DFT results

Calculations on aqueous Si-N acid hydrolysis of Si(OH)<sub>3</sub>-N(SiH<sub>3</sub>)<sub>2</sub> (SiN cluster model) with H<sub>3</sub>O⁺ (with 3 extra explicit water molecules and 1 M etchant, via an associative route) with r²SCAN-D4/SMD//B3LYP-D4 (remark: this method missed its lab check) yield a G<sub>rel</sub> of the reactant complex (RC) at 25 °C, with the infinitely separated reactants set to zero of 24.0 kJ/mol, a free energy of the Si–O bond-forming transition state TS1 relative to the isolated reactants at 25 °C of 71.9 kJ/mol, a ΔG(INT) vs. separated reactants (adduct, 25 °C) of 54.6 kJ/mol, a Gibbs free energy of TS2 (Si–N bond cleavage with H transfer) relative to the separated reactants at 25 °C of 56.2 kJ/mol and a Gibbs free energy change from the separated reactants to the product complex at 25 °C of 0.6 kJ/mol. Calculations on the abstraction reaction RhCl(PF₃)₂ + SiH₃ → Rh(PF₃)₂ + SiH₃Cl in the gas phase with ωB97X-D3(BJ) yield a Δ<sub>r</sub>S(298 K, 1 bar) of 9.9 J/(mol K) and a change in zero-point energy on reaction of 6.4 kJ/mol. With ωB97M-V//ωB97X-D3(BJ), we obtain for the ligand redistribution SiF<sub>4</sub>(g) + SiH<sub>2</sub>Cl<sub>2</sub>(g) → SiClF<sub>3</sub>(g) + SiH<sub>2</sub>ClF(g) an Eckart tunneling correction factor for the highest transition state at 100 °C of 1, an Eckart tunneling correction factor for the highest transition state at 200 °C of 1, an Eckart tunneling correction factor for the highest transition state at 300 °C of 1 and an Eckart tunneling correction factor for the highest transition state at 400 °C of 1. Calculations on the dissociation of LaOCl into LaO and Cl in the gas phase with B2GP-PLYP-D3(BJ)//ωB97X-D3(BJ) (remark: not checked against measurements) yield a bond dissociation energy (BDE) at 0 K of 4.89 eV. Calculations on an In atom (bonded to 6 O; 3.28 Å from the defect) at interstitial H (charge -1; as H on metal; nearest metals Ga at 1.5 Å, Ga at 2.6 Å, Ga at 2.9 Å, In at 2.9 Å and In at 3.3 Å) in amorphous In-Ga mixed oxide with a molar In-to-Ga ratio of 2:1 with LAK on r²SCAN geometries (remark: such values missed their lab check, which had only other elements; a learned potential made the glass; usually not the lowest form at this charge; includes a lasting rearrangement of the glass) yield an indium-115 quadrupolar coupling C_Q of 115 MHz. Calculations on the gas-phase reaction Si(CH3)3(OCH3) + Si(OH)(OSiH3)3 → Si(OH)(CH3)3 + Si(OCH3)(OSiH3)3 (second reactant: a molecular model of a lone silanol; surface modeled: silica) with transition-state theory with Eckart tunneling on PW6B95-D3(BJ)//ωB97X-D3(BJ) (remark: not checked against measurements; part of the path wasn't followed, so the barrier may be higher) yield a log₁₀ of the second-order rate constant (cm³ molecule⁻¹ s⁻¹) in the infinite-pressure limit at 100 °C of -28.3, a log₁₀ of the second-order rate constant (cm³ molecule⁻¹ s⁻¹) in the infinite-pressure limit at 200 °C of -26.2, a log₁₀ of the second-order rate constant (cm³ molecule⁻¹ s⁻¹) in the infinite-pressure limit at 300 °C of -24.8 and a log₁₀ of the second-order rate constant (cm³ molecule⁻¹ s⁻¹) in the infinite-pressure limit at 400 °C of -23.7. With harmonic transition-state theory on RPBE//rev-vdW-DF2, we obtain for the bond scission of adsorbed CH<sub>3</sub>NCH<sub>2</sub>O that gives CH<sub>3</sub>NCH<sub>2</sub>* and O* on copper (111) a log10 of the forward rate constant in s⁻¹ at 200 °C of 7.4, a log10 of the forward rate constant in s⁻¹ at 300 °C of 8.5, a log10 of the forward rate constant in s⁻¹ at 400 °C of 9.3 and a log10(k<sub>rev</sub>/s⁻¹) at 300 °C, per site at unit coverages of 7.1. Calculations on interstitial Ru (Ru<sub>i</sub>) in monoclinic hafnia (P2<sub>1</sub>/c) (q = +1, S = 1/2, approximately C<sub>i</sub> symmetry) with PBEsol on HSE06 geometries yield an integrated spin density summed over all Hf sites of 0.00 electrons, an integrated spin density summed over all O sites of 0.20 electrons and an integrated spin density summed over all Ru sites of 0.80 electrons. Calculations on an As atom occupying an In lattice site (AsIn) in wurtzite indium nitride (defect charge of +2) with DFT-HSE06 yield a minimum principal value of the onsite force-constant tensor Φ<sub>ii</sub> of the arsenic atom of 28.1 eV/Å², an intermediate principal value of the onsite force-constant tensor Φ<sub>ii</sub> of the arsenic atom of 28.5 eV/Å² and an on-site spring constant k<sub>max</sub> of arsenic in the direction of greatest stiffness of 28.5 eV/Å². With DFT-r2SCAN, we obtain for an O atom (bonded to 3 In and 1 Zn; 3.35 Å from the defect) at an O vacancy holding two H (charge +2; as one H on metal and a hydroxyl; the missing O was bonded to 3 In; nearest metals In at 2.1 Å, In at 2.5 Å, Zn at 2.8 Å, In at 2.9 Å and Zn at 3.4 Å) in non-crystalline In–Ga–Zn oxide with [In]:[Ga]:[Zn] = 4:2:3 (remark: not checked against measurements; a learned potential made the glass; without the cell's charged background, about 0.2 eV higher per unit of positive charge; with the core hole its sign may differ) a ΔE<sub>B</sub>(O 1s, initial state) with respect to the pristine-film O average of -0.11 eV and a change in the atom's initial-state O 1s binding energy on introducing the defect of 0.25 eV. With DFT-r2SCAN, we obtain for interstitial Sn (Sn<sub>i</sub>) in 3C-silicon carbide (in the lowest-energy configuration along its migration path) (remark: a rival form or path lies close; not checked against measurements) a lowest diagonal component of the elastic dipole tensor in its principal axes, for charge state +4 and a Fermi level at the valence band edge (positive if it swells the crystal) of 28.1 eV, an elastic dipole P<sub>mid</sub> (intermediate eigenvalue, positive for outward expansion of the crystal), charge +4, E<sub>F</sub> = VBM of 28.4 eV and a largest principal value of the elastic dipole tensor in charge state +4 with the Fermi level at the VBM (positive for lattice expansion) of 28.4 eV. With transition-state theory on optB88-vdW//r²SCAN+rVV10 (no better than guessing on published processes), we obtain for the initial uptake of MoOF4 after the inhibitor (dimethylamino)trimethylsilane (100 Pa; a layer with a one-molecule gap in each cell wherever it stays) on bare W(110) versus amorphous Si<sub>3</sub>N<sub>4</sub> with surface densities of 4.3 nm⁻² NH<sub>2</sub> and 4.3 nm⁻² NH (precursor partial pressure 10 Pa) (remark: r2SCAN+rVV10 missed its lab check on sticking probabilities; first steps on ideal surfaces, not a film's selectivity; one patch of a glass that a learned potential made; the slab has a lower form; this approach missed its lab check on selectivity; uptake on W(110) may be too high) a decadic logarithm of the uptake rate ratio r(W(110))/r(Si<sub>3</sub>N<sub>4</sub>) at 250 °C of 0.0, a decadic logarithm of the uptake rate ratio r(W(110))/r(Si<sub>3</sub>N<sub>4</sub>) at 400 °C of 0.0 and a decadic logarithm of the uptake rate ratio r(W(110))/r(Si<sub>3</sub>N<sub>4</sub>) at 550 °C of 0.0. With ωB97M-V//ωB97X-D3(BJ), we obtain for the gas-phase dissociation Mo(CF3)F5⁻ → MoF5 + CF3⁻ (remark: not checked against measurements) an energy change on dissociation at 0 K of 3.43 eV. Calculations on ScCd<sub>7</sub> (Cmcm) (r²SCAN geometry, a < c < b setting) with HSE06 + Boltzmann transport with a constant relaxation time (remark: the same calculation in r2SCAN missed its lab check on Hall coefficients for a constant mean free path; the mean Hall coefficient's sign depends on the scattering that is assumed) yield an ordinary Hall coefficient R<sub>0</sub> at 295 K in a weak field parallel to a (negative for electron-like carriers) of -1.98 ×10⁻¹⁰ m³/C, an ordinary R<sub>H</sub> at 295 K (H ∥ b, low-field limit, negative if electron-like) of -2.71 ×10⁻¹⁰ m³/C, a low-field ordinary Hall coefficient R<sub>H</sub> at 295 K for B ∥ c of -3.46 ×10⁻¹⁰ m³/C and a direction-averaged ordinary low-field Hall coefficient R<sub>H</sub> at 295 K (negative for electrons) of -2.72 ×10⁻¹⁰ m³/C. With RPBE//r²SCAN+rVV10, we obtain for the reaction N2H4(g) + H* → N2H3* + H2(g) (exchange with a surface group; the molecule's H atom bonds to the surface group's H atom, and the rest of the molecule stays on the surface) at a surface Ga atom on otherwise clean GaN(10-10) (1.32 nm² cell) (remark: not checked against measurements) a binding energy before reaction (negative if bound) of -1.23 eV, a reaction energy with both reactants and products at infinite separation of -0.59 eV, a reaction energy ΔE, separated reactants → adsorbed products (before desorption) of -0.55 eV and an energy cost of desorbing the gaseous product from the surface of -0.05 eV. With optB88-vdW//rev-vdW-DF2, we obtain for adsorbed layer of P atoms on Ir(111) (surface cell area 1.03 nm²) an average formation energy per adsorbate with respect to PH<sub>3</sub> and H<sub>2</sub> gases, 1.0 adsorbates/nm² of -2.28 eV, an average formation energy per adsorbate with respect to PH<sub>3</sub> and H<sub>2</sub> gases, 3.9 adsorbates/nm² of -2.21 eV, an average formation energy per adsorbate with respect to PH<sub>3</sub> and H<sub>2</sub> gases, 5.8 adsorbates/nm² of -2.06 eV, an average formation energy per adsorbate with respect to PH<sub>3</sub> and H<sub>2</sub> gases, 7.8 adsorbates/nm² of -1.87 eV, an average formation energy per adsorbate with respect to PH<sub>3</sub> and H<sub>2</sub> gases, 9.7 adsorbates/nm² of -1.61 eV and an average formation energy per adsorbate with respect to PH<sub>3</sub> and H<sub>2</sub> gases, 11.6 adsorbates/nm² of -1.30 eV. Calculations on InCp adsorbed on hydroxylated wurtzite ZnO(10-10), with 3.0 terminal OH, 3.0 bridging OH and 3.0 H2O per nm² (adsorbed without dissociation, 0.75/nm²) with ωB97M-V//r²SCAN+rVV10 (remark: not checked against measurements) yield an adsorption energy (negative if bound) of -0.55 eV. Calculations on the reaction O-H* + Mo(NtBu)2(NMe2)2 → O-Mo(NtBu)2(NMe2)* + HNMe2 (Mo(NtBu)2(NMe2)2 = bis(tert-butylimido)bis(dimethylamido)molybdenum) at a full inhibitor layer of (dimethylamino)trimethylsilane (bound by SiMe3(NMe2) + H* → SiC3H9* + C2H7N; 2.7 per nm²), less one molecule per cell, on amorphous Al2O3 with 7.2 OH per nm² (1.11 nm² cell, gas at 10 Pa) with transition-state theory on optB88-vdW//r²SCAN+rVV10 (remark: not checked against measurements; from a constrained structure, not a true saddle; one patch of a glass that a learned potential made; the slab has a lower form; the true top may be higher; with estimated vibrations) yield a log10 of the probability of reaction per gas-surface collision at 250 °C of -4.9. Calculations on C15 TaV<sub>2</sub> (relaxed using the r2SCAN functional) with DFT-r2SCAN yield a specific Sharvin conductance, (001) plane of 0.774 ×10¹⁵ S/m², a specific Sharvin conductance, (110) plane of 0.796 ×10¹⁵ S/m² and a specific Sharvin conductance, (111) plane of 0.789 ×10¹⁵ S/m². With r²SCAN+rVV10, we obtain for the reaction O-SiH(NMe2)2* + NH2 → O-SiH(NMe2)(NMeCH2)* + NH3 (hydrogen abstraction by a radical; following O-H* + SiH(NMe2)3 → O-SiH(NMe2)2* + HNMe2; the grafted Si is bonded to one O of the surface) on (101) face of α-cristobalite (SiO<sub>2</sub>) bearing 4.9 single silanols (≡Si–OH) per square nanometre (1.63 nm² supercell) (remark: not checked against measurements; depends by tenths of an eV on whether the radical is hydrogen-bonded; depends on whether the radical takes a hydrogen bond) an E<sub>act</sub> (adsorbed reactants → TS) of 0.16 eV, a saddle-point energy relative to the reactant asymptote of -0.08 eV, an E<sub>a</sub>,rev (from adsorbed products) of 0.78 eV and an overall barrier for reaction and desorption, taken as the largest uphill energy difference from any earlier to any later state of 0.17 eV. Calculations on Ga substituting for one Ru atom in the top layer of the Al/Ru-terminated RuAl(110) surface with BEEF-vdW on rescaled rev-vdW-DF2 geometries (remark: the same calculation in rev-vdW-DF2 missed its lab check on pure metals) yield a substitutional impurity formation energy (μ_Ga set by gaseous GaH<sub>3</sub> minus 3/2 H<sub>2</sub>, μ_Ru by bulk solid Ru) of -2.16 eV and an E<sub>seg</sub> (vs. equivalent site 4.2 Å deep, negative when this site is preferred) of -1.44 eV. Calculations on tricarbonyl(1,3-cyclohexadiene)ruthenium adsorbed on a full inhibitor layer of bis(dimethylamino)dimethylsilane (bound by SiMe2(NMe2)2 → SiC6H17N2* + ½ H2; 1.9 per nm²) on clean Ru(0001) (1.57 nm² supercell) with transition-state theory on r²SCAN+rVV10 (remark: not checked against measurements; it binds more strongly between the inhibitors; with estimated vibrations) yield a log10 of the molecular desorption rate constant in s⁻¹ at 150 °C of 12.3. With DFT-PBEsol, we obtain for NiAl(110)/SiO<sub>2</sub>(0001) coincidence interface (α-quartz, O-terminated), Ti on Ni site (solute coverage 1 atom per 1.74 nm², 15:8 coincidence cell, 30° rotation, SiO<sub>2</sub> strained 2.9% and 0.8%) (remark: the same calculation in r2SCAN missed its lab check; an idealized interface, with no sites tried inside the SiO2; the partner has distorted; the conductor would break within itself first; the fracture surfaces are metastable; the bare oxygen-rich face may have a lower form) a free-surface minus interface segregation energy per solute atom (Rice-Wang, negative = embrittling), with the solute on the NiAl fracture surface of 0.17 eV. Calculations on AgInSe2 (R-3m) (r2SCAN structure) with r²SCAN + Boltzmann transport with a constant mean free path (remark: not checked against measurements; it has a gap, or nearly one, in some functional, so may be no metal; the lattice has imaginary phonons at 295 K in one or more functionals) yield a transverse ordinary magnetoresistance Δρ/ρ<sub>0</sub> (three-axis mean, B × mean free path = 100 T·nm) of 4.1 %, a transverse ordinary magnetoresistance Δρ/ρ<sub>0</sub> (three-axis mean, B × mean free path = 1000 T·nm) of 230 %, a three-axis-averaged longitudinal orbital magnetoresistance at Bλ = 100 T·nm of 1.9 % and a three-axis-averaged longitudinal orbital magnetoresistance at Bλ = 1000 T·nm of 41 %. Calculations on the reaction Y* + 3 F* + HCl(g) → Y vacancy + YF2Cl(g) + HF(g) at a top Y atom (originally bonded to 8 F) on YF3(010) (1.66 nm² cell) with ωB97M-V//r²SCAN+rVV10 (remark: r2SCAN+rVV10 missed its lab check on which materials etch) yield an overall ΔE per removed atom of 6.65 eV. Calculations on the reactant complex of the gas-phase oxidative addition Mo(CH2CHCH2)Cp(CO) + HCl → MoH(CH2CHCH2)CpCl(CO) (multiplicity = 1) with r²SCAN-D4//ωB97X-D3(BJ) (remark: not checked against measurements) yield a 298 K enthalpy referenced to the isolated reactants of -55.6 kJ/mol. Calculations on intact adsorbed MoF6 on bare cubic TaN(100), distorted (coverage 0.65 per nm²) with r²SCAN on r²SCAN+rVV10 geometries (remark: the thin slab distorts; the surface is metastable, as it has a lower form; at best metastable, as a reacted form is lower) yield a work function after adsorption of 4.75 eV. Calculations on the reaction Si-C + HCl → Si-Cl + H-C of one molecule with one Si-C bond in organosilicate glass (SiCOH) with CH2 as a quarter of its bridges (modelled as Si32C16O48H32) (at one 1.87 Å bond picked for a low transition state, with the attacked Si bonded to 2 O and 2 C, and the leaving C to 2 H and 2 Si at angles of 108°, 108° and 120° to the bond) with PBE0-D3(BJ) on r²SCAN+rVV10 geometries (remark: the same calculation in r2SCAN+rVV10 missed its lab check on reaction energies; the glass is a bond-switching model) yield an overall reaction energy from the free gas molecule and guest-free glass to the product (negative if downhill) of 0.05 eV. With rev-vdW-DF2 on r²SCAN+rVV10 geometries, we obtain for one HF molecule in porous organosilica glass (SiCOH) with Me/Si = 2/3 (simulation cell: Si<sub>27</sub>C<sub>18</sub>O<sub>45</sub>H<sub>54</sub>) (lowest-energy site in one cell, centered 2.67 Å from the nearest atom of the pristine glass, shortest contact H–O 1.63 Å) (remark: not checked against measurements; the glass is a bond-switching model) an insertion energy (from the gas phase, negative when bound) of -0.54 eV. Calculations on the reaction S(g) → S(surface) on initially bare Ni(100), after adsorbing 8.3 S per nm² (0.96 nm² cell) with RPBE//r²SCAN+rVV10 (remark: r2SCAN+rVV10 missed its lab check; its electronic state is in doubt) yield a coverage-averaged reaction energy, 0 → this coverage of -4.84 eV. Calculations on the etch step (*Si)2SiCl2 + H2O(g) → (*Si)SiCl2(OH) + *SiH (H2O breaking the Si-Si back bond; once the site has reacted with 1 Cl2) on (2×1)-reconstructed Si(100) surface with each dimer atom capped by a single Cl (1.18 nm² surface cell) with transition-state theory on HSE06-D3(BJ)//r²SCAN+rVV10 with a ωB97M-V cluster correction (remark: r2SCAN+rVV10 missed its lab check on barriers; includes the strain of a crowded layer) yield a log10 of the rate of passage through the TS in s⁻¹ per free site from the gas-phase reactant at 1 Torr and 25 °C of -2.3, a log10 of the rate of passage through the TS in s⁻¹ per free site from the gas-phase reactant at 1 Torr and 250 °C of -0.8, a log10 of the rate of passage through the TS in s⁻¹ per free site from the gas-phase reactant at 1 Torr and 600 °C of 0.1 and a log10 of the rate constant in s⁻¹ for passage from the adsorbed state through the TS at 25 °C of 3.4. Calculations on the gas-phase dissociative electron attachment e⁻ + MoO2Cl(NMe2) → MoO2(NMe2) + Cl⁻ with B2GP-PLYP-D3(BJ)//ωB97X-D3(BJ) (remark: not checked against measurements) yield a thermodynamic threshold (T = 0 K) of 1.00 eV.